Calculated properties

## Tm5Pt2 (space group C2/c)
r2SCAN+rVV10, with independent particles results
k (film, λ = 193 nm): 1.80
film n at 193 nm: 1.34
thickness giving an optical density (OD) of 3 at a wavelength of 193 nm: 61 nm

## Sr3CaAu (space group Cm)
r2SCAN, with independent particles results
k (film, λ = 193 nm): 1.15
film n at 193 nm: 1.02
thickness giving an optical density (OD) of 3 at a wavelength of 193 nm: 97 nm

## Ho2Tm2Ir3 (space group R-3m)
r2SCAN, with independent particles results
k (film, λ = 193 nm): 2.39
film n at 193 nm: 1.77
thickness giving an optical density (OD) of 3 at a wavelength of 193 nm: 45 nm

## Ho6BiO12 (space group R-3)
r2SCAN, with independent particles results
k (film, λ = 193 nm): 0.25
film n at 193 nm: 2.60

## La2UTc2 (space group P4/mbm)
r2SCAN+rVV10, with independent particles results
k (film, λ = 193 nm): 2.44
film n at 193 nm: 1.04
thickness giving an optical density (OD) of 3 at a wavelength of 193 nm: 46 nm

## BaSc2Si3O10 (space group P21/m)
r2SCAN with the gap of HSE06, with independent particles results
k (film, λ = 193 nm): 0.00
film n at 193 nm: 2.07

## CaSnO3 (space group Pnma)
r2SCAN with the gap of HSE06, with independent particles results
k (film, λ = 193 nm): 0.36
film n at 193 nm: 2.18

## ordered Zr0.25Ti0.75N (space group Cmmm)
r2SCAN, with independent particles results
k (film, λ = 193 nm): 1.74
film n at 193 nm: 2.39
thickness giving an optical density (OD) of 3 at a wavelength of 193 nm: 59 nm

## Sb3TeSe3 (space group I-43m)
r2SCAN+rVV10, with independent particles results
k (film, λ = 193 nm): 1.38
film n at 193 nm: 1.03

## Y5Ge2O12 (space group C2/m)
r2SCAN, with independent particles results
k (film, λ = 193 nm): 0.27
film n at 193 nm: 2.48

## antifluorite Li2Se (space group Fm-3m)
r2SCAN with the gap of HSE06, with independent particles results
k (film, λ = 193 nm): 1.31
film n at 193 nm: 2.99

## rhombohedral Sb2Te3
r2SCAN+D4 with the gap of HSE06, with independent particles results
k (film, λ = 193 nm): 1.17
film n at 193 nm: 1.23

## anti-Th3P4-type Nd4Sb3
r2SCAN+rVV10, with independent particles results
k (film, λ = 193 nm): 2.35
film n at 193 nm: 1.51
thickness giving an optical density (OD) of 3 at a wavelength of 193 nm: 46 nm

## Mg4Ag2In5 (space group P2/m)
r2SCAN, with independent particles results
k (film, λ = 193 nm): 1.59
film n at 193 nm: 0.34
thickness giving an optical density (OD) of 3 at a wavelength of 193 nm: 76 nm

## Ca2PdGa7 (space group P-4m2)
r2SCAN, with independent particles results
k (film, λ = 193 nm): 2.19
film n at 193 nm: 0.84

## Cd2Co3O8 (space group C2/m)
r2SCAN with the gap of HSE06, with independent particles results
k (film, λ = 193 nm): 1.64
film n at 193 nm: 1.91